| formula | space group | case | functional | remark | ionization energy [eV] | lab value |
|---|---|---|---|---|---|---|
| ordered Sn0.25Si0.75(100) surface | Pmn2_1 | 8.1 Å film, hydrogen-capped | r²SCAN | - | 4.83 | - |
| Ag1 Te2 Y1(100) surface | P-42_1m | 17.3 Å film | HSE | - | 5.68 | - |
| chalcopyrite CuInS2 | I-42d | (110) surface, 3.9 Å film | revPBE | - | 5.28 | CuInS2 (I-42d): ionisation energy = 5.05 eV |
| ordered Hf0.5Zr0.5O2(010) surface | P2_1/m | 5.4 Å film | GGA-PBE | - | 6.55 | - |
| Ga8Se5S3 | - | sheet | GGA-PBE | doubtful | 5.92 | - |
| ordered W0.25Mo0.75O3 | Amm2 | nanosheet, 2 layers | rev-vdW-DF2 | doubtful: the smearing may have much effect on the result | 8.20 | - |
| K2BrI | P4/mmm | (110) surface, 11.9 Å film | GGA-PBE | - | 5.25 | - |
| S1 Se1 Sn1 | P3m1 | nanosheet, 4 layers | PBE+D3(BJ) | - | 6.25 | - |
| Ga2NAs | Pmn21 | (100) surface, 7.1 Å film | GGA-PBEsol | - | 5.28 | - |
| Ge3 S2 Se1 Sn3 Te3(010) surface | Cm | 6.2 Å film | revPBE | - | 4.29 | - |
| CdInAlO4 | R3m | (11-20) surface, 5.0 Å film | HSE | - | 6.50 | - |
| rutile tin(IV) oxide(110) surface | - | 10.2 Å film | r²SCAN+D3(BJ) | - | 7.56 | SnO2 (P42/mnm): ionisation energy = 7.9 eV (valence band maximum relative to vacuum) |
| beta-gallium mononitride(110) surface | - | 6.4 Å film | r²SCAN | - | 6.07 | GaN (P63mc): ionisation energy = 7.5 eV (p-type; sum of electron affinity and band gap) |
| RbBiO2 | C2/c | (001) surface, 7.6 Å film | r²SCAN+D3(BJ) | - | 4.49 | - |
| lead bromoiodide | - | nanosheet | DFT-LDA | - | 6.53 | - |
| gallium monosulfide | - | Te on the S site in a sheet, 1 in 18 | DFT-LDA | doubtful | 6.14 | - |
| Ca1 Cd1 O8 S2(010) surface | Amm2 | 6.9 Å film | GGA-PBEsol | - | 7.62 | - |
| Ga2AlAs3 | P3m1 | (11-20) surface, 8.1 Å film | HSE06@PBE | - | 5.49 | - |
| As | Cmce | sheet, 3 layers | PBE+D3 | - | 4.37 | - |
| Al3 As2 P1(100) surface | I-4m2 | 3.9 Å film | r²SCAN | - | 5.97 | - |
| RbO | Immm | (100) surface, 8.3 Å film | GGA-PBEsol | - | 1.92 | - |
| Be1 Hg2 Te5 Zn2(11-20) surface | R3m | 4.4 Å film | GGA-PBE | - | 5.35 | - |
| cubic cesium hexaiodozirconate(111) surface | - | 6.7 Å film | GGA-PBE | - | 5.56 | - |
| As3 Ga1 In2(11-20) surface | P3m1 | 4.2 Å film | DFT-LDA | - | 5.24 | - |